{"compound": "clean (110)-oriented RuAl surface", "system": "surface Al atom (bonded to 6 Ru and 3 Al, and to O of the adsorbate; level with the adsorbate-free surface's top heavy atom; one of 2 alike) beside reacted SiMe3(OMe) (split into C3H9OSi (on Al and Ru) and CH3 (on Al and Ru)), 1.00 nm⁻² coverage", "method": "r2SCAN ΔSCF on r2SCAN+rVV10 geometries", "remark": "its lab check passed, but had no case like this; other products may be lower", "Al 2p3/2 BE shift from the substrate signal [eV]": 0.62, "initial-state contribution to the Al 2p3/2 core-level shift relative to the substrate peak [eV]": 0.73, "final-state (screening) contribution to the Al 2p3/2 binding energy shift from the substrate line [eV]": -0.11}
{"compound": "F/a-Al2O3 at 7.2 F atoms nm⁻²", "system": "surface Al atom (bonded to F and 4 O, and to P of the adsorbate; 1.8 Å below the adsorbate-free surface's top heavy atom) beside intact adsorbed PH3, 0.90 nm⁻² coverage", "method": "HSE06 ΔSCF on r2SCAN+rVV10 geometries", "remark": "its lab check passed, but had no case like this; one small patch, and a learned potential made the glass; the surface is metastable, as it has a lower form", "Al 2p3/2 BE shift from the substrate signal [eV]": 0.52}
{"compound": "clean (110)-oriented NiAl surface", "system": "surface Al atom (bonded to 6 Ni and 4 Al, and to C of the adsorbate; 0.1 Å below the adsorbate-free surface's top heavy atom; one of 2 alike) beside intact adsorbed C2H2, 1.08 nm⁻² coverage", "method": "RPBE ΔSCF on r2SCAN+rVV10 geometries", "remark": "its lab check passed, but had no case like this", "Al 2p3/2 BE shift from the substrate signal [eV]": -0.08}